Computed values

formula; symmetry; case; theory; result; experiment
corundum-type Ga₂O₃; -; -; PBEsol; "cell length a 5.000 Å; unit-cell edge length c 13.45 Å; mass per unit volume 6.413 g/cm^3; average nearest-neighbor distance ⟨d_NN⟩ 1.931 Å; avg. distance from Ga to its 6 NNs 2.004 Å"; a = 4.979, c = 13.429 Å (α (corundum type), 297 K, X-ray diffraction), density = 6.4762 g/cm³ (α (corundum), 297 K, X-ray density)
hexagonal NaAlPH; #186; -; r²SCAN; "cell length a 3.858 Å; unit-cell edge length c 10.75 Å; mass per unit volume 1.964 g/cm^3; average nearest-neighbor distance ⟨d_NN⟩ 2.020 Å; shortest P–neighbor distance in the first coordination shell 2.358 Å; longest P bond length in the first coordination shell 2.358 Å"; -
cubic NiAlGe; #216; under an applied pressure of 16 GPa; r²SCAN; "cell length a 5.417 Å; mass per unit volume 6.616 g/cm^3; average nearest-neighbor distance ⟨d_NN⟩ 2.346 Å; shortest Al–neighbor distance in the first coordination shell 2.346 Å; longest Al bond length in the first coordination shell 2.346 Å; volume change -9.025 %"; -
tetragonal CaMg₂Ag₃; #123; -; r²SCAN; "cell length a 3.431 Å; unit-cell edge length c 10.36 Å; mass per unit volume 5.613 g/cm^3; average nearest-neighbor distance ⟨d_NN⟩ 2.917 Å"; -